Computed values

Q: What does HSE06 hybrid DFT give for Mg3B2N4 in Ccce?
A: The formation energy is -0.93 eV per atom.

Task: estimate the r2SCAN meta-GGA result for HfPt6Sn in R-3m.
Answer: net magnetic moment 0.00 μB per atom

Task: estimate the r2SCAN meta-GGA result for Li2PtAl in F-43m.
Answer: shear modulus 41 GPa and Young's modulus 106 GPa

Task: estimate the HSE06 hybrid DFT result for CuNbWO6 in R3.
Answer: calculated least direct gap 2.30 eV, density 6.70 g/cm³ and energy above competing phases 68 meV/atom

Q: What does r²SCAN+rVV10 give for 1T-hafnium diselenide?
A: The density is 7.38 g/cm³, the energy above competing phases is -212 meV/atom and the cohesive energy is 5.58 eV/atom.
Measurements on it find a density of 7.46 g/cm³.

Q: What does r2SCAN meta-GGA give for Zr2TaGa in Fm-3m?
A: The density is 9.18 g/cm³, the energy above competing phases is 277 meV/atom, the cohesive energy is 5.67 eV/atom and the states at Fermi level is 0.98 per eV per atom.

Q: What does r²SCAN+rVV10 give for RbKTi4W10Bi2 in P4/nmm (remark: the magnetic order is undecided)?
A: The net magnetic moment is 0.11 μB per atom.

Q: What does r2SCAN meta-GGA give for the (31-1) surface of Co5Ir2 in C2/m?
A: The surface energy is 2.16 J/m².

Q: What does r²SCAN+rVV10 give for the (111) surface of wolframite-type MgMoO4 in P2/c?
A: The surface energy is 0.95 J/m².

Q: What does r2SCAN meta-GGA give for CuAu3 in I4/mmm?
A: The formation energy is -0.02 eV per atom.
In experiments on CuAu3 (phase not stated), the formation enthalpy is -0.0417 eV/atom (298 K).

Q: What does HSE06 hybrid DFT give for CaCd(AsO4)(OH) in C2/c?
A: The calculated least direct gap is 4.54 eV.

Task: estimate the r²SCAN+rVV10 result for Ga3SbAs2 in Imm2.
Answer: formation energy -0.34 eV per atom

Q: What does r²SCAN+U give for Ti5V7O28 in R3 (remark: the magnetic order is undecided)?
A: The largest atomic moment is 0.22 μB, the magnetisation is 0.02 T, the size of the spin polarisation at Fermi level is 82 % and the lead of parallel spins over the best other order is 0.0 meV per magnetic atom.

Task: estimate the r2SCAN meta-GGA result for MgGe2S2 in P-3m1.
Answer: bulk modulus 68 GPa

Q: What does r2SCAN meta-GGA give for Sc2Hf3Ir3Cu2Sn2Sb3 in P3m1?
A: The net magnetic moment is 0.00 μB per atom.

Q: What does r2SCAN meta-GGA give for a (100)-oriented BaSrPdTiO6 surface in F-43m (remark: may be polar)?
A: The surface energy is 1.23 J/m².

Q: What does r²SCAN+rVV10 give for K4Ba8SbAs3O4 in P1?
A: The net magnetic moment is 0.00 μB per atom.

Q: What does r²SCAN+rVV10 give for Cs2CuTaSe4 in Pmmn?
A: The elongation of the equilibrium shape is 2.49, the flatness of the equilibrium shape is 1.26, the share of the equilibrium shape on its main form of face is 63 %, the mean surface energy of the equilibrium shape is 0.26 J/m², the formation energy of a 5 nm particle is -1.076 eV per atom and the sphericity of the equilibrium shape is 0.80.

Q: What does r²SCAN, without spin-orbit coupling, over all directions give for Ba3In4O9 in R32?
A: The mean electron effective mass is 0.28 electron masses.

Task: estimate the r²SCAN+rVV10 result for the (110) surface of Hg4Be3SnTe8 in P-4.
Answer: surface energy 0.24 J/m²

Q: What does r2SCAN meta-GGA give for the (111) surface of LaTaON2 in Pna21?
A: The surface energy is 1.68 J/m².

Q: What does r2SCAN meta-GGA give for Fe8GaGe2 in Immm?
A: The net magnetic moment is 1.83 μB per atom.

Q: What does r²SCAN+rVV10 give for NaFe2SbO4(SO4)2 in P-1?
A: The shear modulus is 31 GPa and the Young's modulus is 77 GPa.

Task: estimate the r²SCAN+U result for SrCu2O3 in Cmmm.
Answer: density 5.50 g/cm³ and energy above competing phases 10 meV/atom